Calculated properties

[r2SCAN+rVV10] Sc2C3N6 in R-3c, (01-12) face: ionization potential = 6.62 eV
[r2SCAN+U+rVV10] VPtO4 in I41md: shear modulus = 104 GPa, Young's modulus = 277 GPa